| crystal | symmetry | system | theory | result | experiment |
|---|---|---|---|---|---|
| MgCdGe2P4 | I-4 | carriers: electrons | HSE06 with spin-orbit coupling where it matters, over all directions | electron band mass 0.35 m_0 | - |
| Mn3Co2Ge3 | P63/mcm | - | r2SCAN | atomic volume 13.1 Å^3/atom | - |
| NiN2O2F4 | C2/m | start: HSE06 | spin-polarised G₀W₀@HSE06 | energy of the lowest unoccupied d state relative to the CBM (G0W0 on HSE06) 4.60 eV | - |
| Si3N4 | P-3m1 | - | r2SCAN | shear modulus of elasticity 79 GPa; Young's modulus E 190 GPa | Si3N4 (hexagonal): Young's modulus = 310 GPa; Si3N4 (β, P63/m): shear modulus = 125 GPa (ceramic, isotropic polycrystal) |